r²SCAN+rVV10 on r²SCAN geometries gives (111) cleavage through a layer of interstitial C in cubic CoSi2 (Fm-3m, no. 225) (fluorite-type structure, 2.05 C per nm² (1 per 4 primitive surface cells), charge-neutral cell, cleaved between atomic planes 1.53 Å apart, Si-terminated on both sides) (remark: not checked against measurements) a change in the rigid work of separation per C atom (from the pure crystal's) of -0.43 eV, a peak traction (in rigid separation, estimated at r2SCAN's peak opening) of 30.5 GPa and a relative change in the peak traction (from the pure crystal's, estimated at r2SCAN's peak opening) of -4.3 %.